With r²SCAN+rVV10, we obtain for SiF₂ on a free-standing MoS₂ monolayer (non-dissociative adsorption, θ = 0.72 nm⁻²) a closest bonding distance of adsorbate Si to surface S of 2.74 angstrom and a largest change in Si–F bond distance upon adsorption of 0.012 angstrom.